According to DFT-r2SCAN, RuIr3Ga4 in Im-3m, No. 229 has a density of 14.46 g/cm3, a ⟨dNN⟩ of 2.613 Å, an a of 6.034 Å, an average distance d_avg from Ir to the 8 nearest atoms of 2.613 Å and an average distance d_avg from Ru to the 8 nearest atoms of 2.613 Å.